| Formula | Space group | Case | Method | Remark | Result |
|---|---|---|---|---|---|
| the gas-phase dissociative ionization e⁻ + NCl3 → NCl2⁺ + Cl + 2 e⁻ | - | - | r2SCAN-D4//ωB97X-D3(BJ) | not checked against measurements | thermochemical threshold energy at 0 K 11.35 eV |
| Si-O hydrolysis aided by H2PO4⁻ (aqueous, SiO2 modeled as the cluster Si(OH)2F-OSi(OH)3) | - | associative pathway, 3 additional explicit waters, etchant concentration 1 mol/L | LC-ωPBE-D3(BJ)/SMD//B3LYP-D4 | this method missed its lab check; in ωB97M-V/SMD it lies below a neighboring minimum, so is no barrier from that side | Gibbs energy of the second transition state relative to the separated reactants (2 H transfers, 25 °C) 16.3 kJ/mol; Gibbs energy of the fourth transition state relative to the separated reactants (Si-O breaks, 25 °C) 37.7 kJ/mol |
| InGaZnO4 | P2/m | Hf on In's site next to interstitial O, with its cations ordered, in its lowest form at each charge | DD-r2SCAN | not checked against measurements | relaxation volume (charge +1, Fermi level at the valence band top) 10.1 Å³; relaxation volume (charge +1, Fermi level at the conduction band bottom) 13.8 Å³; slope of the formation energy with tensile biaxial strain in the (001) plane (charge +1, Fermi level at the valence band top) -12 meV/%; slope of the formation energy with tensile strain under uniaxial stress along [100] (charge +1, Fermi level at the valence band top) -51 meV/% |
| an isolated pair of neutral Ge and La atoms | - | lowest electronic state found, relative to the separate atoms | scalar-relativistic ωB97M-V | not checked against measurements | interaction energy (0.3 Å apart) 10533.1 eV; interaction energy (0.35 Å apart) 7139.1 eV; interaction energy (0.4 Å apart) 4930.0 eV; interaction energy (0.45 Å apart) 3459.4 eV; interaction energy (0.5 Å apart) 2510.6 eV; interaction energy (0.6 Å apart) 1419.1 eV |
| aqueous cleavage of the Si-O bond of Si(OSiH3)2(CH3)-OSiH3 (a cluster model of a low-k organosilicate) by acetic acid | - | 3 additional explicit water molecules, 1 M etchant, direct pathway without adduct formation | ωB97M-V/SMD//B3LYP-D4 | this method missed its lab check; the change with temperature is unreliable | Gibbs energy barrier at 80 °C (largest rise from the reactants or any minimum reached first) 106.9 kJ/mol; log10 of the Eyring rate per bond in s⁻¹ (80 °C, 1 mol/L of etchant) -3.0 |
| hexagonal InN | - | Ti interstitial (Ti_i), μ_Ti − μ_Ti(elemental) = -3.77 eV | r2SCAN with HSE06 band edges | an unsure finite-size correction; a lower state may be missing; not checked against measurements | formation energy with Fermi level at valence band top (charge +4) -0.04 eV; formation energy with Fermi level in mid gap 1.32 eV |
| Si vacancy near the heterointerface of Si0.75Ge0.25 coherently grown on Si(001) | - | 3.4 Å deep in Si0.75Ge0.25, measured from interface 1, 4-fold coordinated by Si | HISS | one site in one model; a nearby site is lower; a lower state of another sort isn't counted; the same calculation in HSE06 missed its lab check | effective correlation energy U (charge +1) 0.21 eV; effective correlation energy U (charge 0) 0.75 eV; effective correlation energy U (charge -1) -0.37 eV |
| boron–aluminum neutral-atom pair in isolation | - | pair energy minus the sum of the isolated-atom energies, lowest state found | scalar-relativistic Hartree-Fock | not checked against measurements | interaction energy (0.07 Å apart) 8522.7 eV; interaction energy (0.1 Å apart) 5081.7 eV; interaction energy (0.125 Å apart) 3571.5 eV; interaction energy (0.15 Å apart) 2633.0 eV; interaction energy (0.2 Å apart) 1594.4 eV; interaction energy (0.25 Å apart) 1072.6 eV |
| surface reaction c-C6(ads) → chain-C6(ads) on Mo3Si(110) with Si termination | - | chain-C6: a chain of bare carbon atoms, ring-C6: a ring of bare carbon atoms | r2SCAN+rVV10//rev-vdW-DF2 | the same calculation in rev-vdW-DF2 missed its lab check | activation barrier from the adsorbed reactant 0.70 eV |
| Cu | Fm-3m, #225 | substitutional-interstitial Mg-O pair (Mg on the Cu site), 1.90 Å pair in a 108-site cell, 4 host atoms common to both first shells, O–Cu coordination number 5 | r2SCAN | not checked against measurements | binding energy (positive if they attract) 0.794 eV |
| reactant complex of the gas-phase reaction MoO2Br2 + SiF(OH)(OSiH3)2 → MoO2(OSiF(OSiH3)2)Br + HBr | - | singlet; second reactant: a molecular model of a silanol beside a fluoride; surface modeled: silica | ωB97X-D3(BJ) | - | H-Br distance (bond that the reaction forms) 2.75 Å; H-Br Mayer bond order (bond that the reaction forms) 0.00 |
| β-Si3N4(0001) slab with 6.0 NH2 and 6.0 NH surface sites per nm² | - | reaction N-SiH2I* + H → N-SiH2* + HI (ligand's removal by a hydrogen atom; following N-H* + SiH2I2 → N-SiH2I* + HI; the grafted Si is bonded to one NH of the surface), 1.50 nm² supercell | rev-vdW-DF2//r2SCAN+rVV10 | not checked against measurements; no other adsorption site was searched | adsorption energy before reaction (negative if bound) -0.16 eV |
| gaseous Mo(Me-amd) | - | name: (N,N'-dimethylacetamidinato)molybdenum | r2SCAN-D4//ωB97X-D3(BJ) | the quartet is spin-contaminated, so the true gap may differ much | electronic energy of the quartet relative to the sextet 0.67 eV |
| gaseous Ga(CH2Ph)Cl2 | - | - | PBE0-D3(BJ) | - | Ga-C distance (centre to ligand) 1.951 Å; Ga-Cl distance (centre to ligand) 2.131 Å; intrinsic atomic orbital charge on the central Ga 0.85 e; Bader charge on the central Ga 1.48 e |
| clean Si(001)-2×1 | - | reaction AsH3(g) → AsH2* + H* (dissociative adsorption; AsH2 goes to the Si atom and H to the Ge atom) at neighbouring atoms of two dimers in one row (bare Si and bare Ge), 2.36 nm² cell | transition-state theory on RPBE//r2SCAN+rVV10 | r2SCAN+rVV10 missed its lab check on barriers; a state with two lone dangling bonds may have a lower, spin-polarized form | log10 of the rate of crossing the barrier in s⁻¹ (from the gas at 1 Torr, per free site, 600 °C) 1.7; log10 of the rate of crossing the barrier in s⁻¹ (from the gas at 1 Torr, per free site, 800 °C) 1.9; log10 of the rate of crossing the barrier in s⁻¹ (from the gas at 1 Torr, per free site, 1000 °C) 2.0; log10 of the rate constant of crossing the barrier in s⁻¹ (from the adsorbed state, 400 °C) 9.8; log10 of the rate constant of crossing the barrier in s⁻¹ (from the adsorbed state, 600 °C) 10.4; log10 of the rate constant of crossing the barrier in s⁻¹ (from the adsorbed state, 800 °C) 10.8 |
| a-SiO2 (4.1 OH/nm²) | - | trimethylindium adsorbed on a full inhibitor layer of (dimethylamino)trimethylsilane (bound by SiMe3(NMe2) + H* → SiC3H9* + C2H7N; 2.8 per nm²), 1.45 nm² supercell | transition-state theory on rev-vdW-DF2//r2SCAN+rVV10 | not checked against measurements; one patch of a glass that a learned potential made; the slab has a lower form; with estimated vibrations | log10 of the rate constant of molecular desorption in s⁻¹ (150 °C) 12.5 |
| hydroxylated α-Al2O3(1-102), with 4.1 terminal OH and 4.1 bridging OH per nm² | - | reaction O-H* + HfCl4 → O-HfCl3* + HCl (first ligand exchange), 1.22 nm² surface cell | transition-state theory on ωB97M-V//r2SCAN+rVV10 | r2SCAN+rVV10 missed its lab check on barriers; the products lie above the transition state | log10 of the rate constant of crossing the barrier in s⁻¹ (from an intermediate, 100 °C) -9.2; log10 of the rate constant of crossing the barrier in s⁻¹ (from an intermediate, 200 °C) -4.3; log10 of the rate constant of crossing the barrier in s⁻¹ (from an intermediate, 300 °C) -1.1; log10 of the rate constant of crossing the barrier in s⁻¹ (from an intermediate, 400 °C) 1.2 |
| amorphous organosilicate dielectric (SiCOH) with a CH2 bridge fraction of 0.25 (model composition Si32C16O48H32) | - | one NH3 molecule, at the bottleneck of a single glass model, ring made of 8 Si, 3 C and 5 O, centered 2.3 Å from the nearest atom of the undeformed glass, closest gas–glass pair H–H at 1.88 Å | transition-state theory on r2SCAN+rVV10 | not checked against measurements; the glass is a bond-switching model; uncertain by an order of magnitude or more; a real film may be far more permeable | log10 of the permeability in mol/(m s Pa) (that cell's, dilute gas, 200 °C) -17.3; log10 of the permeability in mol/(m s Pa) (that cell's, dilute gas, 400 °C) -16.5 |
| SrPtGe3 | I4mm, #107 | r2SCAN-optimized geometry | PBEsol | - | mean Fermi velocity 7.91 ×10⁵ m/s |
| adsorbed Al(CH3CH(CH2)CH3)Cl on CoAl(110) with mixed Al/Co termination | - | - | r2SCAN+rVV10//rev-vdW-DF2 | the same calculation in rev-vdW-DF2 missed its lab check; the slab's lower magnetic state isn't used | formation energy (against Al(s), CH4(g), HCl(g) and H2(g)) -0.38 eV |
| Al(C2H5)2Br(ads) → Al(C2H5)2(ads) + Br(ads) on Al-terminated Al3Ta(110) | - | - | r2SCAN+rVV10//rev-vdW-DF2 | this method puts whole depositions too far uphill | reaction energy (each species adsorbed separately) 0.50 eV |
| two-step thermal ALD of RhAl by exposure of Al/Rh-terminated RhAl(110) to the [Rh(acac)3] precursor and then the Al(CH3)3 co-reactant | - | doses: 10 Pa for 2 s then 100 Pa for 10 s, with 5 s purges, acac: acetylacetonate | a mean-field microkinetic model on r2SCAN+rVV10//rev-vdW-DF2 (worse than guessing on published processes) | this model missed its lab check; the model has no sink for the precursor's carbon, so any that stays limits growth; no growth of RhAl, with solid C favoured; that may be false, as this functional puts deposition too far uphill; not yet steady | net Al growth per cycle (200 °C) 0.00 atoms/nm²; net Rh growth per cycle (200 °C) 0.00 atoms/nm²; net Al growth per cycle (300 °C) 0.079 atoms/nm²; net Rh growth per cycle (300 °C) 0.00 atoms/nm²; net Al growth per cycle (400 °C) 0.051 atoms/nm²; net Rh growth per cycle (400 °C) 0.00 atoms/nm² |
| La-doped polar orthorhombic HfO2 (Pca2₁) with La on 6.25% of cation sites and charge-compensating vacancies on 1.56% of O sites | - | (001) thin film under +3% epitaxial strain, equal biaxial, one Hf30La2O63 SQS supercell, single-domain, Cartesian 1 along the longest lattice vector of the polar cell, 3 along +P with fluorite as the zero of polarization | r2SCAN+rVV10 | not checked against measurements | piezoelectric constant d33,f of a clamped film (along its normal) -10.59 pm/V |
| first intermediate in the aqueous cleavage of the Si-O bond of Si(OH)3-OH by acetic acid | - | 3 further explicit waters, etchant at 1 mol/L, associative path; at this point: adduct | B3LYP-D4/C-PCM | - | Si-O distance (bond to the leaving group) 1.662 Å |
| MoC | P-6m2, #187 | 1/3[2-1-10](01-11) slip | PBEsol on r2SCAN geometries | not checked against measurements | unstable stacking fault energy (relaxed only along the normal) 3072 mJ/m² |
| P21/c monoclinic phase of HfO2 with Ti dopants occupying 9.38% of cation sites | - | fully relaxed Hf29Ti3O64 supercell, one special quasi-random structure | HSE06 | not checked against measurements | computed band gap (counting any defect levels) 4.69 eV |
| layered hexagonal phase of AlN with an indium cation fraction of 8.33%, constrained to stay flat | - | epitaxially strained to the (0001) plane of the wurtzite phase at -1% biaxial strain, single Al44In4N48 SQS | LDA | not checked against measurements | lattice constant a 3.090 Å; lattice constant c 4.534 Å |
| RuAl | Pm-3m, #221 | [100] compression with full transverse and shear relaxation | r2SCAN | the structure may change to another form before the highest stress; past the first instability in r2SCAN | transverse strain (along [010], at 30% compressive strain) 19.5 % |
| layered hexagonal (held flat) AlN with Ca on 18.8% of the cation sites and compensating vacancies on 6.25% of the N sites | - | stress-free, one quasi-random Al39Ca9N45 cell | r2SCAN | not checked against measurements | lattice constant a 3.386 Å; lattice constant c 4.389 Å |
| ordered Hf0.5Zr0.5O2 | Pc, #7 | substitutional Cu impurity at the Hf site (Cu_Hf), polar orthorhombic phase, alternating Hf/Zr (001) layers, charge state 0, S = 3/2, approximately C1 symmetry | r2SCAN on HSE06 geometries | a lower, rearranged state exists | net spin on all the Cu atoms 0.97 electrons; net spin on all the Hf atoms -0.01 electrons; net spin on all the O atoms 2.05 electrons; net spin on all the Zr atoms -0.01 electrons |
| the gas-phase oxidative addition WCp2 + CH3OH → WH(CH3O)Cp2 | - | - | PW6B95-D3(BJ)//ωB97X-D3(BJ) | the same calculation in ωB97M-V missed its lab check on transition metals' reaction enthalpies; strong spin-orbit coupling is left out | reaction enthalpy at 298 K -158.4 kJ/mol |
| wurtzite GaN | - | F interstitial (F_i), Q = 0, S = 1/2, point group ~Cs | DD-PBE0 on HSE06 geometries | this charge is never the stable one | net spin on all the F atoms 0.08 electrons; net spin on all the Ga atoms -0.01 electrons; net spin on all the N atoms 0.93 electrons |